Ge2Sb2Po5 in P-3m1 was studied in r2SCAN+D4, where its K$_{0}$ equals 40 GPa.

Within r2SCAN+rVV10, orthorhombic As3 Nb1 Ni2 in Pmmn, no. 59 is found to have a magnetization M of 0.00 μB/atom.

Within r2SCAN, LiPN2 in P41212 is found to have a rigidity modulus of 109 GPa and an E of 260 GPa.

orthorhombic As1 B1 F6 in P2$_{1}$2$_{1}$2$_{1}$, no. 19 was studied in r2SCAN+rVV10, where its volume per atom equals 15.0 Å³ per atom.

ZnNbF6 in Cmmm was studied in r2SCAN, where its enthalpy of formation equals -2.94 eV per atom.

hexagonal Co1 Ge1 Zr1 in P$\bar{6}$2m, no. 189 (double counting: fixed, bands: pbesol, kelvin: 600) was studied in PBEsol+DMFT at 600 K with a fixed double counting, paramagnetic, where its calculated paramagnetic-phase band gap from dynamical mean-field theory equals 0.0 eV, its DMFT quasiparticle mass enhancement m*/m$_{b}$ equals 1.71, its DMFT electronic specific heat coefficient per formula unit equals 11.7 mJ/(mol K²), its maximum persistent local moment μ$_{loc}$ (one Cartesian component, paramagnetic DMFT) equals 0.53 Bohr magnetons and its maximum DMFT instantaneous local moment √⟨m_z²⟩ equals 1.52 Bohr magnetons.

hexagonal Co1 Pd7 Si4 in P$\bar{6}$2m, no. 189 was studied in r2SCAN, where its calculated density equals 9.11 g/cm³, its E$_{hull}$ (compound itself excluded from the hull) equals 60 meV per atom, its cohesive energy per atom equals 4.92 eV per atom and its density of states at the Fermi level equals 0.17 per eV per atom.

Within r2SCAN+rVV10, monoclinic Sb2 Se3 in C2/m, no. 12 is found to have a calculated density of 5.75 g/cm³, an E$_{hull}$ (compound itself excluded from the hull) of 16 meV per atom and a cohesive energy per atom of 3.01 eV per atom. As measured, Sb2 Se3 (Pnma) has a cohesive energy of 2.82 eV per atom (heats of formation). As measured, Sb2 Se3 (orthorhombic, Pnma) has a density of 5.81 g/cm³ (298 K).

cubic C1 Cr3 Ni2 in P4$_{1}$32, no. 213 was studied in r2SCAN, where its enthalpy of formation equals 0.07 eV per atom.

orthorhombic Cu1 Ga1 S1 Se2 Zn1 in C222, no. 21 was studied in HSE06, where its calculated band gap E$_{g}$ equals 1.65 eV.

Within r2SCAN+U, tetragonal Ca1 Cr1 O6 Sr1 Ti1 in P4$_{2}$/n, no. 86 is found to have a volume per atom of 11.2 Å³ per atom.

Within r2SCAN+U, LiMgZnCoMn2O8 in Cmc21 is found to have a K$_{0}$ of 167 GPa.